formula; symmetry; observed; functional; formation energy per atom [eV atom⁻¹]
ZrSnO3; #160; -; r2SCAN+rVV10; -2.7
K5CdAs2; #164; -; r2SCAN+rVV10; -0.4
RaPt2O4; #88; -; r2SCAN; -1.3
HfZrGa; #194; -; PBEsol; -0.4
Sn3AsBr3; #160; -; r2SCAN+rVV10; -0.4
monoclinic RDP; #11; RbH2PO4 (I-42d): formation enthalpy = -1569.7 kJ/mol (298 K); r2SCAN+rVV10; -2.0
ScNbAs2; #141; -; r2SCAN; -1.0
Ta2Ni3Se8; #55; -; r2SCAN; -0.7
Ga2O2Se; #36; -; r2SCAN+D4; -1.6
LiSrAs; #62; -; HSE06; -1.1
Y3NiC4; #71; -; r2SCAN; -0.3
LiLuCl4; #13; -; r2SCAN+D4; -2.4
Zr2AlN; P63/mmc; -; PBE; -1.1
MgIrCuSn; F-43m; -; r2SCAN+rVV10; -0.2
chromium antimonate; #65; -; r2SCAN+U; -2.0
Ac3ThPbAs3; #221; -; r2SCAN; -1.3